{"formula": "a-GaZnO (Ga:Zn = 1:1)", "case": "O atom (bonded to 2 Ga and 1 Zn; 2.78 Å from the defect) at an O vacancy holding one H (charge -1; as H on metal; the missing O was bonded to 2 Ga and 1 Zn; nearest metals Ga at 1.4 Å, Ga at 2.0 Å, Zn at 2.0 Å, Ga at 3.3 Å and Ga at 3.5 Å)", "xc": "HSE06 on r2SCAN geometries", "remark": "such values missed their lab check; a learned potential made the glass; metals trap two of the electrons; includes a lasting rearrangement of the glass", "¹⁷O QCC (C_Q) [MHz]": 5.67}
{"formula": "a-GaZnO (Ga:Zn = 5:1)", "case": "O atom (bonded to 3 Ga at 1.86 to 1.94 Å), pristine structure from quench run 3", "xc": "LAK on r2SCAN geometries", "remark": "such values missed their lab check; a learned potential made the glass; the sign means little, as η is near 1", "¹⁷O QCC (C_Q) [MHz]": -4.81}
{"formula": "amorphous mixed oxide of indium, gallium and zinc in the atomic proportions 4:2:3", "case": "O atom (bonded to 2 In, 1 Ga and 1 Zn; to 1 In, 1 Ga and 1 Zn without the defect; 2.97 Å from the defect) at an O vacancy holding one H (charge -1; as H on metal; the missing O was bonded to 1 In, 1 Ga and 1 Zn; nearest metals Ga at 1.8 Å, Zn at 2.5 Å, In at 2.6 Å, Zn at 3.0 Å and In at 3.5 Å)", "xc": "HSE06 on r2SCAN geometries", "remark": "such values missed their lab check; a learned potential made the glass; it may ionize in a larger cell; metals trap two of the electrons, and in HSE06 such forms are almost never as stable as charge +1", "¹⁷O QCC (C_Q) [MHz]": 2.67}
{"formula": "amorphous mixed oxide of indium, gallium and zinc in the atomic proportions 1:1:4", "case": "O atom (bonded to 1 Ga and 2 Zn at 1.84 to 2.01 Å), pristine structure from quench run 5", "xc": "LAK on r2SCAN geometries", "remark": "such values missed their lab check; a learned potential made the glass", "¹⁷O QCC (C_Q) [MHz]": 5.01}
{"formula": "Ga2O3 in the amorphous phase", "case": "O atom (bonded to 3 Ga; 3.42 Å from the defect) at an O vacancy holding one H (charge +1; as H on metal; the missing O was bonded to 3 Ga; nearest metals Ga at 2.0 Å, Ga at 2.0 Å, Ga at 2.2 Å, Ga at 3.1 Å and Ga at 3.3 Å)", "xc": "r²SCAN", "remark": "such values missed their lab check; a learned potential made the glass", "¹⁷O QCC (C_Q) [MHz]": 5.02, "electric-field-gradient (EFG) asymmetry η": 0.47}
{"formula": "amorphous mixed oxide of indium, gallium and zinc in the atomic proportions 2:1:2", "case": "O atom (bonded to 1 In and 3 Zn; 2.76 Å from the defect) at interstitial H (charge -1; as H on metal; nearest metals In at 1.8 Å, In at 2.0 Å, Zn at 2.4 Å, Zn at 2.7 Å and In at 3.2 Å)", "xc": "HSE06 on r2SCAN geometries", "remark": "such values missed their lab check; a learned potential made the glass; usually not the lowest form at this charge; the sign means little, as η is near 1", "¹⁷O QCC (C_Q) [MHz]": -1.70}
{"formula": "amorphous mixed oxide of indium, gallium and zinc in the atomic proportions 1:4:1", "case": "O atom (bonded to 1 In, 2 Ga and 1 Zn; 3.38 Å from the defect) at interstitial H (charge -1; as a hydroxyl; nearest metals Ga at 2.4 Å, In at 2.4 Å, Ga at 2.5 Å, Zn at 2.6 Å and Ga at 2.7 Å)", "xc": "r²SCAN", "remark": "such values missed their lab check; a learned potential made the glass; metals trap two of the electrons, and in HSE06 such forms are almost never as stable as charge +1", "¹⁷O QCC (C_Q) [MHz]": -2.45, "electric-field-gradient (EFG) asymmetry η": 0.82}
{"formula": "amorphous In-Ga-Zn oxide (In:Ga:Zn = 2:3:1)", "case": "O atom (bonded to 1 In and 2 Ga; 3.66 Å from the defect) at an O vacancy holding two H (charge 0; as two H on metals; the missing O was bonded to 1 In and 2 Ga; nearest metals In at 1.9 Å, Ga at 2.0 Å, Ga at 2.5 Å, Ga at 3.2 Å and Ga at 3.6 Å)", "xc": "r²SCAN", "remark": "such values missed their lab check; a learned potential made the glass; includes a lasting rearrangement of the glass", "¹⁷O QCC (C_Q) [MHz]": 4.77, "electric-field-gradient (EFG) asymmetry η": 0.59}
{"formula": "a-InGaZnO4 cooled at a rate of 3 × 10¹² K/s", "case": "O atom (bonded to 2 In and 1 Zn; 3.46 Å from the defect) at an O vacancy holding one H (charge -1; as H on metal; the missing O was bonded to 2 In and 2 Zn; nearest metals In at 1.7 Å, Zn at 1.9 Å, In at 2.1 Å, Zn at 2.4 Å and Ga at 3.4 Å)", "xc": "HSE06 on r2SCAN geometries", "remark": "such values missed their lab check; a learned potential made the glass; it may ionize in a larger cell; metals trap two of the electrons, and in HSE06 such forms are almost never as stable as charge +1", "¹⁷O QCC (C_Q) [MHz]": 5.98}
{"formula": "a-GaZnO (Ga:Zn = 1:5)", "case": "O atom (bonded to 1 Ga and 3 Zn at 1.95 to 2.11 Å), pristine structure from quench run 3", "xc": "r2SCAN with semicore states", "remark": "such values missed their lab check; a learned potential made the glass", "¹⁷O QCC (C_Q) [MHz]": 2.00}
{"formula": "a-InGaO (In:Ga = 3:1)", "case": "O atom (bonded to 3 In at 2.00 to 2.13 Å), pristine structure from quench run 6", "xc": "LAK on r2SCAN geometries", "remark": "such values missed their lab check; a learned potential made the glass", "¹⁷O QCC (C_Q) [MHz]": 4.41}
{"formula": "a-InZnO (In:Zn = 5:1)", "case": "O atom (bonded to 4 In; 2.61 Å from the defect) at interstitial H (charge -1; as H on metal; nearest metals In at 1.8 Å, In at 2.2 Å, In at 2.8 Å, In at 3.0 Å and In at 3.3 Å)", "xc": "r²SCAN", "remark": "such values missed their lab check; a learned potential made the glass; the structure isn't a minimum in HSE06; usually not the lowest form at this charge", "¹⁷O QCC (C_Q) [MHz]": 3.15, "electric-field-gradient (EFG) asymmetry η": 0.40}
{"formula": "amorphous mixed oxide of indium, gallium and zinc in the atomic proportions 1:3:2", "case": "O atom (bonded to 2 In and 1 Ga; 3.29 Å from the defect) at an O vacancy (charge +2; the missing O was bonded to 1 In, 2 Ga and 1 Zn; nearest metals In at 2.0 Å, Ga at 2.3 Å, Zn at 2.4 Å, Ga at 2.4 Å and In at 2.7 Å)", "xc": "HSE06 on r2SCAN geometries", "remark": "such values missed their lab check; a learned potential made the glass; includes a lasting rearrangement of the glass", "¹⁷O QCC (C_Q) [MHz]": 4.29}
{"formula": "amorphous mixed oxide of indium, gallium and zinc in the atomic proportions 4:1:1", "case": "O atom (bonded to 2 In and 1 Ga; 3.76 Å from the defect) at an O vacancy holding two H (charge 0; as two H on metals; the missing O was bonded to 3 In and 1 Zn; nearest metals In at 2.2 Å, Zn at 2.2 Å, In at 2.3 Å, In at 2.5 Å and Ga at 3.2 Å)", "xc": "LAK on r2SCAN geometries", "remark": "such values missed their lab check; a learned potential made the glass", "¹⁷O QCC (C_Q) [MHz]": 4.95}
{"formula": "amorphous mixed oxide of indium, gallium and zinc in the atomic proportions 2:1:3", "case": "O atom (bonded to 3 In and 1 Zn; 3.37 Å from the defect) at an O vacancy (charge +2; the missing O was bonded to 2 In and 1 Zn; nearest metals In at 2.3 Å, In at 2.5 Å, Zn at 2.8 Å, Ga at 2.9 Å and Ga at 3.0 Å)", "xc": "HSE06 on r2SCAN geometries", "remark": "such values missed their lab check; a learned potential made the glass", "¹⁷O QCC (C_Q) [MHz]": -3.33}
{"formula": "amorphous In-Zn oxide (In:Zn = 2:1)", "case": "O atom (bonded to 4 Zn at 1.91 to 1.99 Å), defect-free, quenched sample 4", "xc": "LAK on r2SCAN geometries", "remark": "such values missed their lab check; a learned potential made the glass", "¹⁷O QCC (C_Q) [MHz]": -1.05}
{"formula": "a-InGaO (In:Ga = 1:5)", "case": "O atom (bonded to 1 In and 2 Ga; 3.03 Å from the defect) at an O vacancy holding one H (charge -1; as H on metal; the missing O was bonded to 1 In and 2 Ga; nearest metals Ga at 1.8 Å, In at 2.1 Å, Ga at 2.1 Å, Ga at 3.4 Å and Ga at 3.6 Å)", "xc": "r²SCAN", "remark": "such values missed their lab check; a learned potential made the glass; metals trap two of the electrons, and in HSE06 such forms are almost never as stable as charge +1", "¹⁷O QCC (C_Q) [MHz]": 4.41, "electric-field-gradient (EFG) asymmetry η": 0.84}
{"formula": "a-InGaO (In:Ga = 1:1)", "case": "O atom (bonded to 1 In and 3 Ga at 1.93 to 2.25 Å), pristine structure from quench run 6", "xc": "r2SCAN with semicore states", "remark": "such values missed their lab check; a learned potential made the glass", "¹⁷O QCC (C_Q) [MHz]": -2.98}
{"formula": "In2O3 in the amorphous phase", "case": "O atom (bonded to 4 In at 2.13 to 2.41 Å), pristine structure from quench run 6", "xc": "r2SCAN with semicore states", "remark": "such values missed their lab check; a learned potential made the glass", "¹⁷O QCC (C_Q) [MHz]": 2.65}
{"formula": "amorphous mixed oxide of indium, gallium and zinc in the atomic proportions 1:3:6", "case": "O atom (bonded to 2 Ga and 2 Zn; 2.96 Å from the defect) at interstitial H (charge +1; as a hydroxyl; nearest metals Zn at 2.3 Å, Zn at 2.4 Å, Zn at 2.5 Å, Ga at 2.8 Å and Zn at 2.8 Å)", "xc": "r²SCAN", "remark": "such values missed their lab check; a learned potential made the glass", "¹⁷O QCC (C_Q) [MHz]": -2.41, "electric-field-gradient (EFG) asymmetry η": 0.48}
{"formula": "amorphous In-Ga oxide (In:Ga = 1:2)", "case": "O atom (bonded to 1 In and 3 Ga; 3.71 Å from the defect) at interstitial H (charge -1; as H on metal; nearest metals Ga at 1.5 Å, Ga at 2.5 Å, Ga at 3.0 Å, Ga at 3.1 Å and Ga at 3.3 Å)", "xc": "LAK on r2SCAN geometries", "remark": "such values missed their lab check; a learned potential made the glass; usually not the lowest form at this charge", "¹⁷O QCC (C_Q) [MHz]": 1.30}
{"formula": "amorphous Ga-Zn oxide (Ga:Zn = 2:1)", "case": "O atom (bonded to 2 Ga and 1 Zn; 2.63 Å from the defect) at an O vacancy holding one H (charge -1; as H on metal; the missing O was bonded to 3 Ga; nearest metals Ga at 1.5 Å, Ga at 1.7 Å, Ga at 2.1 Å, Zn at 3.6 Å and Ga at 3.6 Å)", "xc": "HSE06 on r2SCAN geometries", "remark": "such values missed their lab check; a learned potential made the glass; metals trap two of the electrons", "¹⁷O QCC (C_Q) [MHz]": 6.69}
{"formula": "amorphous mixed oxide of indium, gallium and zinc in the atomic proportions 10:1:1", "case": "O atom (bonded to 4 In; to 3 In without the defect; 3.73 Å from the defect) at two interstitial H from a split H2 (charge 0; as one H on metal and a hydroxyl; the metals nearest to either H are In at 1.9 Å, In at 2.0 Å, In at 2.5 Å, In at 2.6 Å and In at 2.7 Å)", "xc": "LAK on r2SCAN geometries", "remark": "such values missed their lab check; a learned potential made the glass", "¹⁷O QCC (C_Q) [MHz]": 3.19}
{"formula": "amorphous In-Ga-Zn oxide (In:Ga:Zn = 1:2:1)", "case": "O atom (bonded to 1 In, 1 Ga and 2 Zn; 3.92 Å from the defect) at interstitial H (charge -1; as H on metal; nearest metals Ga at 1.6 Å, Ga at 1.8 Å, Ga at 2.8 Å, In at 3.0 Å and Ga at 3.2 Å)", "xc": "HSE06 on r2SCAN geometries", "remark": "such values missed their lab check; a learned potential made the glass; usually not the lowest form at this charge", "¹⁷O QCC (C_Q) [MHz]": -2.56}
{"formula": "amorphous mixed oxide of indium, gallium and zinc in the atomic proportions 5:1:6", "case": "O atom (bonded to 4 In; 3.51 Å from the defect) at an O vacancy holding two H (charge +2; as one H on metal and a hydroxyl; the missing O was bonded to 2 In and 1 Ga; nearest metals Ga at 1.8 Å, In at 2.3 Å, In at 2.4 Å, Zn at 3.4 Å and Zn at 3.7 Å)", "xc": "HSE06 on r2SCAN geometries", "remark": "such values missed their lab check; a learned potential made the glass", "¹⁷O QCC (C_Q) [MHz]": 2.96}
{"formula": "a-GaZnO (Ga:Zn = 1:2)", "case": "O atom (bonded to 3 Ga; 3.32 Å from the defect) at an O vacancy (charge 0; the missing O was bonded to 1 Ga and 3 Zn; nearest metals Zn at 1.7 Å, Zn at 1.8 Å, Zn at 1.9 Å, Ga at 3.0 Å and Zn at 3.2 Å)", "xc": "LAK on r2SCAN geometries", "remark": "such values missed their lab check; a learned potential made the glass; includes a lasting rearrangement of the glass", "¹⁷O QCC (C_Q) [MHz]": 5.49}
{"formula": "a-InZnO (In:Zn = 1:3)", "case": "O atom (bonded to 4 Zn; 3.02 Å from the defect) at an O vacancy holding two H (charge +2; as one H on metal and a hydroxyl; the missing O was bonded to 1 In and 3 Zn; nearest metals In at 1.9 Å, Zn at 2.2 Å, Zn at 2.2 Å, Zn at 2.3 Å and In at 3.3 Å)", "xc": "LAK on r2SCAN geometries", "remark": "such values missed their lab check; a learned potential made the glass", "¹⁷O QCC (C_Q) [MHz]": 2.03}
{"formula": "a-InZnO (In:Zn = 1:2)", "case": "O atom (bonded to 2 In and 2 Zn; 2.84 Å from the defect) at an O vacancy holding one H (charge -1; as H on metal; the missing O was bonded to 2 In and 2 Zn; nearest metals Zn at 1.9 Å, In at 2.1 Å, Zn at 2.4 Å, In at 2.5 Å and Zn at 2.9 Å)", "xc": "LAK on r2SCAN geometries", "remark": "such values missed their lab check; a learned potential made the glass; it may ionize in a larger cell; metals trap two of the electrons, and in HSE06 such forms are almost never as stable as charge +1; includes a lasting rearrangement of the glass", "¹⁷O QCC (C_Q) [MHz]": -2.01}
{"formula": "amorphous mixed oxide of indium, gallium and zinc in the atomic proportions 1:1:2", "case": "O atom (bonded to 2 Ga and 1 Zn; 2.74 Å from the defect) at interstitial H (charge +1; as a hydroxyl; nearest metals Zn at 2.4 Å, Zn at 2.6 Å, Ga at 2.6 Å, In at 2.8 Å and Ga at 2.8 Å)", "xc": "r²SCAN", "remark": "such values missed their lab check; a learned potential made the glass", "¹⁷O QCC (C_Q) [MHz]": 5.52, "electric-field-gradient (EFG) asymmetry η": 0.24}
{"formula": "amorphous In-Ga oxide (In:Ga = 2:1)", "case": "O atom (bonded to 3 In at 2.01 to 2.03 Å), defect-free, quenched sample 6", "xc": "r2SCAN with semicore states", "remark": "such values missed their lab check; a learned potential made the glass", "¹⁷O QCC (C_Q) [MHz]": 5.31}
{"formula": "amorphous mixed oxide of indium, gallium and zinc in the atomic proportions 3:2:1", "case": "O atom (bonded to 1 In and 2 Ga; 2.90 Å from the defect) at interstitial H (charge -1; as H on metal; nearest metals In at 1.8 Å, Zn at 2.1 Å, Ga at 2.7 Å, Zn at 3.1 Å and Ga at 3.5 Å)", "xc": "LAK on r2SCAN geometries", "remark": "such values missed their lab check; a learned potential made the glass; usually not the lowest form at this charge", "¹⁷O QCC (C_Q) [MHz]": 4.50}
{"formula": "a-InZnO (In:Zn = 1:5)", "case": "O atom (bonded to 3 In and 1 Zn; to 2 In and 1 Zn without the defect; 2.89 Å from the defect) at interstitial H (charge +1; as a hydroxyl; nearest metals Zn at 2.4 Å, Zn at 2.4 Å, Zn at 2.5 Å, In at 2.7 Å and Zn at 2.7 Å)", "xc": "HSE06 on r2SCAN geometries", "remark": "such values missed their lab check; a learned potential made the glass", "¹⁷O QCC (C_Q) [MHz]": 2.94}